Simulation summary

## Mo$_{3}$Mn$_{3}$Ir$_{3}$SiGe$_{2}$ (Imm2)
DFT (r2SCAN) results
remark: doubtful
average distance from Ge to its 8 nearest neighbors: 2.634 Å